Computed values

Formula & Space group & System & Theory & Remark & Result & measured \\
\hline
Mg1 N4 Si2 Zn1 & P21, monoclinic & N-site C (site 4 of 4), 6.25% C & PBE & - & net spin moment of the cell 0.997 μB; largest spin moment on one atom 0.317 μB & - \\
Ag1 O4 Sr2(001) surface & I4/mmm, tetragonal & 6.2 Å film & vdW-DF & doubtful & surface energy 0.81 J/m2 & - \\
TiCrCl6 & C2 & - & rev-vdW-DF2 & - & mean spacing of the layers 5.758 Å & - \\
Al4 Co1 Ru1 & R-3m, rhombohedral & - & RPBE & - & density of states within about 0.4 eV of the Fermi level 0.528 states/eV per atom & - \\
manganese monoarsenide (MnAs) & Pnma, orthorhombic & (001) surface, 6.0 Å film & AM05 & doubtful: it includes the strain energy of another functional's geometry & surface energy 1.58 J/m2 & - \\
BiCuSeO & P4/nmm & (100) surface, 7.7 Å film & WC & doubtful: it includes the strain energy of another functional's geometry & surface energy 0.52 J/m2 & - \\
As3 Be2 Ge2 P1 & Pm, monoclinic & - & optB88-vdW & doubtful: it includes the strain energy of another functional's geometry & energy of mixing from BeGeAs2 and BeGeP2 in the R3m structure -0.057 meV/atom & - \\
Hg1 S4 Zn3(11-20) surface & P3m1, trigonal & 7.7 Å film & PET-OMAD-S (machine-learned potential) & - & surface energy 0.33 J/m2 & - \\
O4 Ti1 V1(010) surface & Cmmm, orthorhombic & 9.7 Å film & r2SCAN & - & net magnetic moment 0.17 μB/atom & - \\
TiVCN & P4/mmm & (110) surface, 8.3 Å film & r2SCAN+rVV10 & - & work function 3.69 eV & - \\
Se2 Ta1 Te2 W1 & P3m1, trigonal & Se-site Cl (next to 3 W), 1 in 8 & r2SCAN & - & density of states within about 0.4 eV of the Fermi level 0.464 states/eV per atom & - \\
Al1 C1 Nb1 Ti1 & P-3m1, trigonal & C-site N (next to 6 Nb), 12.5% N & r2SCAN & - & density of states within about 0.4 eV of the Fermi level 0.329 states/eV per atom & - \\
Hf2CH & R-3m, rhombohedral & C-site N, 1 in 7 & PBEsol & - & density of states within about 0.4 eV of the Fermi level 0.441 states/eV per atom & - \\
Au9 Hg1 Sn2 & C2, monoclinic & - & PET-OMat-S (machine-learned potential) & - & formation energy -0.03 eV/atom & - \\
As1 Mo2 P3 Ta2 & Cm, monoclinic & - & PBEsol & - & formation energy -0.76 eV/atom & - \\
orthorhombic barium difluoride(001) surface & Pnma, orthorhombic & 12.0 Å film & HSE03 & - & electron affinity 0.77 eV & - \\
Ge1 Mg2 O2 Se2 & Cm, monoclinic & - & SevenNet-l3i5 (machine-learned potential) & - & formation energy -1.41 eV/atom & - \\
As2 Ba1 Cr2(101) surface & I4/mmm, tetragonal & 3.8 Å film & PBEsol & not the ground state & surface energy 1.05 J/m2 & - \\
Ba1 Ge1 Sc1 Si1 & - & (010)-oriented slab, about 8 Å thick (on the ordered crystal's own axes), with Al for the outermost Ge & revPBE & - & work function 2.42 eV & - \\
wurtzite aluminium antimonide & - & Al-site Ge, 25% Ge & PBE & - & theoretical gap between filled and empty levels 0.000 eV & - \\
In3 O6 Sc1 & R3, rhombohedral & - & PBEsol & - & bulk modulus 171 GPa & - \\
zinc-blende cadmium monosulfide & F-43m, cubic & - & HSE06@PBE & - & theoretical band gap 1.89 eV & band gap = 2.4 eV (sphalerite) \\
1T-hafnium(IV) sulfide & - & - & r2SCAN+D3(BJ) & - & hole mass (harmonic mean over directions) 0.784 m_e & - \\
Sr2ZrMnO6 & P4/mmm & - & PBE & not the ground state & theoretical band gap 0.00 eV & - \\